Simulation summary

| formula | space group | method | remark | formation energy [eV per atom] |
|---|---|---|---|---|
| TaPd₅Al₄ | #123 | GGA-PBEsol | - | -0.77 |
| Sc4Ni4GaSi3 | P2/m | MS-B86bl | doubtful: it includes the strain energy of another functional's geometry | -0.70 |
| Na₂HOBr | #11 | HSE | - | -1.52 |
| Cu₃AgBr₂Cl₆ | #8 | rev-vdW-DF2 | - | -0.57 |